First-principles data

bare TiN(100), ordered monolayer of the carboxylic acid C11H5F17O2 (R-COOH → RCOO* + ½ H2, R = 1H,1H,2H,2H-perfluorodecyl), 3.74 molecules per nm², 2 per cell by rev-vdW-DF2 (remark: this kind of calculation missed its lab check; such changes were mostly too negative) => work-function modification Δϕ due to the coating 2.24 eV
bare Cu(111) substrate, ordered monolayer of the amine C10H6F17N (R-NH2 → RNH2*, R = 1H,1H,2H,2H-perfluorodecyl), 3.64 molecules per nm², 2 per cell by r2SCAN+rVV10 on rev-vdW-DF2 geometries (remark: this kind of calculation missed its lab check; such changes were mostly too negative) => work-function modification Δϕ due to the coating -1.44 eV
bare Mo(110), ordered monolayer of the sulfonic acid C12H26O3S (R-SO3H → RSO3* + ½ H2, R = dodecyl), 3.58 molecules per nm², 1 per cell by BEEF-vdW on rev-vdW-DF2 geometries (remark: this kind of calculation missed its lab check; such changes were mostly too negative) => work-function modification Δϕ due to the coating -2.57 eV
clean monoclinic HfO2(-111), ordered monolayer of the thiol C11H24S (R-SH → RS* + H*, R = undecyl, H* on a surface anion), 4.58 molecules per nm², 2 per cell by optB88-vdW on rev-vdW-DF2 geometries (remark: this kind of calculation missed its lab check; such changes were mostly too negative; protons moved, so the layer isn't quite the equation's product) => vacuum level shift ΔE_vac on coating, excluding band bending -0.81 eV
bare Ru(0001) substrate, ordered monolayer of the thiol C12H23F3S (R-SH → RS* + ½ H2, R = 12,12,12-trifluorododecyl), 4.54 molecules per nm², 2 per cell by BEEF-vdW on rev-vdW-DF2 geometries (remark: this kind of calculation missed its lab check; such changes were mostly too negative) => work-function modification Δϕ due to the coating 0.41 eV
adsorbate-free α-Al2O3(0001), ordered monolayer of the phosphonic acid C4H11O3P (R-PO(OH)2 → RPO3H* + H*, R = butyl, H* on a surface anion), 5.11 molecules per nm², 1 per cell by optB88-vdW on rev-vdW-DF2 geometries (remark: this kind of calculation missed its lab check; such changes were mostly too negative; protons moved, so the layer isn't quite the equation's product; includes a rearrangement of the surface) => vacuum level shift ΔE_vac on coating, excluding band bending -0.16 eV
bare Co(0001) substrate, ordered monolayer of the thiol C12H23F3S (R-SH → RS* + ½ H2, R = 12,12,12-trifluorododecyl), 4.76 molecules per nm², 1 per cell by optB88-vdW on rev-vdW-DF2 geometries (remark: this kind of calculation missed its lab check; such changes were mostly too negative; noisy by about 0.05 eV) => work-function modification Δϕ due to the coating -0.20 eV
bare Cu2O(111), ordered monolayer of the sulfonic acid C4H10O3S (R-SO3H → RSO3* + H*, R = butyl, H* on a surface anion), 4.84 molecules per nm², 3 per cell by BEEF-vdW on rev-vdW-DF2 geometries (remark: this kind of calculation missed its lab check; such changes were mostly too negative; a non-stoichiometric surface may be more stable; not every molecule is bonded to the surface; protons moved, so the layer isn't quite the equation's product; includes a rearrangement of the surface) => vacuum level shift ΔE_vac on coating, excluding band bending -1.29 eV
bare W(110) substrate, ordered monolayer of the thiol C10H5F17S (R-SH → RS* + ½ H2, R = 1H,1H,2H,2H-perfluorodecyl), 3.54 molecules per nm², 1 per cell by optB88-vdW on rev-vdW-DF2 geometries (remark: this kind of calculation missed its lab check; such changes were mostly too negative; noisy by about 0.05 eV) => work-function modification Δϕ due to the coating -0.01 eV
α-cristobalite SiO2(101) with 4.9 single silanols per nm², ordered monolayer of the silanetriol C8H20O3Si (O-H* + R-Si(OH)3 → O-Si(OH)2R* + H2O, R = octyl), 4.9 molecules per nm², 2 per cell by BEEF-vdW on rev-vdW-DF2 geometries (remark: this kind of calculation missed its lab check; such changes were mostly too negative; the silanes aren't cross-linked) => vacuum level shift ΔE_vac on coating, excluding band bending -0.21 eV
clean monoclinic ZrO2(-111), ordered monolayer of the amine C8H19N (R-NH2 → RNH2*, R = octyl), 2.25 molecules per nm², 1 per cell by BEEF-vdW on rev-vdW-DF2 geometries (remark: this kind of calculation missed its lab check; such changes were mostly too negative) => vacuum level shift ΔE_vac on coating, excluding band bending -1.57 eV
bare Ag(111), ordered monolayer of the thiol C8H18S (R-SH → RS* + ½ H2, R = octyl), 3.97 molecules per nm², 2 per cell by r2SCAN+rVV10 on rev-vdW-DF2 geometries (remark: this kind of calculation missed its lab check; without the metal adatoms that real thiolates bind; such changes were mostly too negative) => work-function modification Δϕ due to the coating -0.71 eV
H-terminated Si(111) (one H per surface Si atom), ordered monolayer of the alkene C14H25F3 (Si-H* + R-CH=CH2 → Si-CH2CH2R*, R = 12,12,12-trifluorododecyl), 3.13 molecules per nm², 2 per cell by r2SCAN+rVV10 on rev-vdW-DF2 geometries (remark: this kind of calculation missed its lab check; such changes were mostly too negative) => vacuum level shift ΔE_vac on coating, excluding band bending -0.09 eV
bare Au(111) substrate, ordered monolayer of the thiol C6HF5S (R-SH → RS* + ½ H2, R = pentafluorophenyl), 2.75 molecules per nm², 1 per cell by BEEF-vdW on rev-vdW-DF2 geometries (remark: this kind of calculation missed its lab check; without the metal adatoms that real thiolates bind; such changes were mostly too negative; without the herringbone reconstruction) => work-function modification Δϕ due to the coating 0.30 eV
clean monoclinic WO3(001), ordered monolayer of the carboxylic acid C3H6O2 (R-COOH → RCOO* + H*, R = ethyl, H* on a surface anion), 3.69 molecules per nm², 2 per cell by BEEF-vdW on rev-vdW-DF2 geometries (remark: this kind of calculation missed its lab check; such changes were mostly too negative; protons moved, so the layer isn't quite the equation's product) => vacuum level shift ΔE_vac on coating, excluding band bending -2.02 eV
bare anatase TiO2(101) slab, ordered monolayer of the carboxylic acid C19H38O2 (R-COOH → RCOO* + H*, R = octadecyl, H* on a surface anion), 2.58 molecules per nm², 1 per cell by rev-vdW-DF2 (remark: this kind of calculation missed its lab check; such changes were mostly too negative) => vacuum level shift ΔE_vac on coating, excluding band bending -1.08 eV